crystal & space group & case & method & remark & result \\
\hline
BiSn3Cu2Au2 & P3m1 & neutral C_i, calculated in a cell of 32 atoms & HSE06 & - & density of states within about 0.4 eV of the Fermi energy 0.335 states/eV per atom \\
Al4CuTi2 & R3m & (11-20) face, 4.2 Å thin film & HSE06 & - & calculated E_gap 0.00 eV \\
PdRuAs & F-43m & - & r2SCAN+SOC & - & density of states within about 0.2 eV of the Fermi energy 0.448 states/eV per atom; average vF 6.397 10⁵ m/s \\
InAg2Sr2 & C2/c & (010) face, 6.1 Å thin film & r²SCAN & - & WF 2.79 eV \\
IrAuSn4 & P4/mmm & - & HISS & - & density of states within about 0.2 eV of the Fermi energy 0.287 states/eV per atom \\
InGa3Te10 & Cm & - & LDA & doubtful: it includes the strain energy of another functional's geometry & alloy formation enthalpy from the Cmc21 parent compounds Ga2Te5 and In2Te5 3.485 meV per atom \\
Zn4Ir2Ru2ScMg3 & Cm & - & PBEsol & - & mean atomic volume 14.8 Å3/atom \\
Al3Sc3N2O6 & C2/m & neutral V_N, pure-element reservoirs, 28-atom supercell & MS2 & doubtful: it includes the strain energy of another functional's geometry & defect formation enthalpy ΔHf 4.26 eV \\
TaSr2BaN3 & Amm2 & - & HSE06 & - & mean atomic volume 21.2 Å3/atom \\
Cu4Cd2HfSnS8 & Amm2 & - & TPSS & doubtful: it includes the strain energy of another functional's geometry & heat of formation -0.52 eV atom⁻¹ \\
TbHg & Pm-3m & (110) surface, 5.2 Å film & PBEsol & - & γ_surf 0.93 J/m2 \\
ScHfRh6 & P4/mmm & - & PET-OMat-S (machine-learned potential) & - & mean atomic volume 15.2 Å3/atom \\
Zn2HgMgTe3Se & P1 & - & HSE06 & - & Hill shear modulus 19.28 GPa; E_VRH 50.66 GPa; alloy formation enthalpy from the I-4 parent compounds MgHgZn2Te4 and MgHgZn2Se4 8.708 meV per atom; Poisson's ratio (Voigt–Reuss–Hill average) 0.314; longitudinal sound speed in the polycrystalline material 3.542 km s⁻¹; transverse elastic wave velocity in the polycrystal 1.846 km s⁻¹ \\
GaAl3AsP2Bi & Cm & - & PET-OMAD-S (machine-learned potential) & - & mean atomic volume 23.4 Å3/atom \\
V2CS2 & R-3m & As_S, 1 out of 14 & rVV10 & - & density of states within about 0.4 eV of the Fermi energy 0.412 states/eV per atom \\
AlCuTi & Amm2 & neutral V_Ti (next to 5 Al, 7 Cu and 4 Ti), pure-element reservoirs, 36-atom supercell & r2SCAN+D3(BJ)-ATM & - & defect formation enthalpy ΔHf 2.98 eV \\
Sr3CaS2Cl4 & Pm & - & HSE06+D3(BJ) & doubtful & me* 0.67 m_e \\
MoCs2Br6 & Fm-3m & S_Br, 1 out of 24 & PBEsol & - & substitution energy 0.70 eV \\
scandium tantalate (ScTaO4) & Pmn2_1 & (010) face, 12.6 Å thin film & r²SCAN & - & ionization energy 7.26 eV \\
Ga5P3Sb2 & Imm2 & - & PBEsol & - & K0 68 GPa \\
Pd7Fe2 & Fmmm & - & EAM (force field) & - & mean atomic volume 14.1 Å3/atom \\
Ga2AlLi3O6 & C2/m & Pb_Li (site 2 of 2), 1 out of 12 & AM05 & doubtful: it includes the strain energy of another functional's geometry & substitution energy 7.40 eV \\
AlB2-type Zn2Sc & - & (11-20) face, 8.6 Å thin film & LDA & doubtful: it includes the strain energy of another functional's geometry & γ_surf 1.80 J/m2 \\
ZrGeO4 & I41/a & Pd substituting for Ge, 1 in 4 & LDA & doubtful & calculated largest spacing between adjacent energy levels near the Fermi level 1.344 eV \\
Sn2HfSiO8 & I-4m2 & Al_Si, 1 out of 4 & HSE06 & doubtful: it includes the strain energy of another functional's geometry & substitution energy 3.23 eV \\
SnAt2 & - & Al_Sn in a sheet, 1 out of 12 & r²SCAN & - & conduction band minimum below the vacuum level 3.91 eV \\
SnMg2SrSi & I4mm & Ge_Sn, 1 out of 5 & r2SCAN+SOC & - & substitution energy -0.08 eV \\
NbTa3Ag4O12 & Im-3m & - & PBEsol & - & heat of formation -1.95 eV atom⁻¹ \\
Zn5MgSTe3Se2 & Pm & - & HSE06 & - & mean separation ⟨d⟩ between selenium and its 4 closest neighbors 2.516 Å; mean separation ⟨d⟩ between tellurium and its 4 closest neighbors 2.647 Å \\
Ga2MoTa3C2 & P3m1 & Ge_Ga (next to 6 Ga and 6 Ta), 1 out of 8 & r²SCAN & - & length of lattice vector a 3.127 Å; c-axis lattice parameter 13.18 Å; mean distance between the dopant and its 12 nearest neighbours 2.949 Å; relative change in volume per atom -0.095 % \\
NaCsPo & P4/nmm & - & PBEsol & - & K0 15 GPa \\
Cd3SSeTe & Cc & (010) face, 11.3 Å thin film & r²SCAN & - & ionization energy 5.82 eV \\